DFT results

compound  symmetry  case  functional  remark  result
cubic Ag  Fm-3m  Ru_Ag at the (111) intrinsic stacking fault  r²SCAN  -  magnetic moment of Ru (on the site nearest the fault plane) 1.50 μB; magnetic moment of Ru (far from the fault) 1.62 μB
cubic Cu  Fm-3m  solute element Ru at the (111)-oriented free surface, Ru substituting for an edge Cu atom of the close-packed B-type step (triangular microfacet) on unreconstructed vicinal (332), terrace width 11.7 Å, one Ru per 7.6 Å of step  r2SCAN+rVV10 on rescaled PBEsol geometries  relaxed with another moment than this method's  magnetic moment of Ru 1.6 μB
cubic Mo  Im-3m  solute element Ru at the (110)-oriented free surface, surface: vicinal (5 4 -1), unreconstructed, step direction: [1-11], terrace width: 11.5 Å, line density: 1 Ru per 8.1 Å of step, site: step edge, substituting Mo  RPBE on rescaled PBEsol geometries  -  magnetic moment of Ru 0.0 μB
hexagonal AlCTa2  P6_3/mmc  Ru on the Al site  r²SCAN  -  magnetic moment of Ru 0.5 μB; relaxation volume 1.2 Å³; shortest Ru-Ta distance 2.84 Å; shortest Ru-Al distance 2.89 Å